Simulation summary

thermal ALD of NiSi from Ni(TMEDA)Cl2 followed by SiH3Cl on the Ni/Si-terminated NiSi(010) surface (cell axes ordered b < a < c), doses: 10 Pa for 2 s then 100 Pa for 10 s, with 5 s purges, tmeda: tetramethylethylenediamine
functional: a mean-field microkinetic model on r2SCAN+rVV10//rev-vdW-DF2 (worse than guessing on published processes)
remark: this model missed its lab check; growth from the precursor alone may be false; the model has no sink for the precursor's carbon, so any that stays limits growth; some by-products' volatility is assumed; the precursor may be bound too weakly, as this method favours another spin; saturation is unsure, as dense layers rebuild the surface; self-limited growth, off the film's composition
net Ni growth per cycle (100 °C): 3.6 atoms/nm²
net Si growth per cycle (100 °C): 7.1 atoms/nm²
net Ni growth per cycle (200 °C): 7.1 atoms/nm²
net Si growth per cycle (200 °C): 14 atoms/nm²

thermal (non-plasma) ALD of Ni onto Ni(111) with sequential Ni(tmeda)Cl2 and (CH3)2NNH2 exposures, Ni(tmeda)Cl2 first, doses: 10 Pa for 2 s then 100 Pa for 10 s, with 5 s purges, tmeda: tetramethylethylenediamine
functional: a mean-field microkinetic model on optB88-vdW//rev-vdW-DF2 (worse than guessing on published processes)
remark: this model missed its lab check; the model has no sink for the precursor's carbon, so any that stays limits growth; self-limited growth
net Ni growth per cycle (300 °C): 0.22 atoms/nm²